Compound; Space group; Theory; Compression modulus [GPa]
Si₂GeC; I2₁2₁2₁, no. 24; PET-OMat-S (machine-learned potential); 122
ordered CaSe₀.₂₅S₀.₇₅; Pm3̄m, no. 221; DFT-r2SCAN; 58
ordered Ta₀.₅Nb₀.₅P; Pc, no. 7; DFT-PBEsol; 211
InGaNAs; P3m1; MACE-MPA-0 (machine-learned potential); 72
ordered ZnSe₀.₂Te₀.₈; R3m, no. 160; SevenNet-0 (machine-learned potential); 45
CoPd2Ni3; Amm2; EAM (force field); 157
Zr6CO; P312; MACE-MPA-0 (machine-learned potential); 125
BaSrZn₂O₂S₂; Amm2, no. 38; DFT-PBEsol; 71